compound; method; remark; activation energy Ea (reference: reactants adsorbed separately) [eV]
elementary step MoO2Cl2* + SiCl3* → MoO2Cl* + SiCl4* on Si-terminated tetragonal MoSi2(112); rev-vdW-DF2; "this method missed its lab check; further bonds break past the saddle"; 1.56